Simulation summary

Q: What does optB88-vdW on rev-vdW-DF2 geometries give for an ordered monolayer of the thiol C8H18S (R-SH → RS* + H*, R = octyl, H* on a surface anion) on bare tetragonal SrTiO3(001), SrO-ended (3.3 molecules per nm², 1 per cell) (remark: this kind of calculation missed its lab check; such changes were mostly too negative)?
A: The change in work function on coating (the step in the vacuum level, with no band bending) is 2.45 eV.

Q: What does optB88-vdW on rev-vdW-DF2 geometries give for an ordered monolayer of the thiol C7H8S (R-SH → RS* + H*, R = benzyl, H* on a surface anion) on bare anatase TiO2(101) (2.58 molecules per nm², 1 per cell) (remark: this kind of calculation missed its lab check; such changes were mostly too negative; protons moved, so the layer isn't quite the equation's product)?
A: The change in work function on coating (the step in the vacuum level, with no band bending) is -1.16 eV.

Task: estimate the r2SCAN+rVV10 on rev-vdW-DF2 geometries result for an ordered monolayer of the thiol C8H18S (R-SH → RS* + ½ H2, R = octyl) on unpassivated (001) face of β-Mo2N (5.54 molecules per nm², 1 per cell) (remark: this kind of calculation missed its lab check; r2SCAN+rVV10's magnetism here may be an artefact; such changes were mostly too negative).
Answer: change in work function on coating -1.27 eV

Q: What does optB88-vdW on rev-vdW-DF2 geometries give for an ordered monolayer of the thiol C8H18S (R-SH → RS* + ½ H2, R = octyl) on bare Ni(111) surface (5.5 molecules per nm², 2 per cell) (remark: this kind of calculation missed its lab check; such changes were mostly too negative; noisy by about 0.05 eV)?
A: The change in work function on coating is -1.77 eV.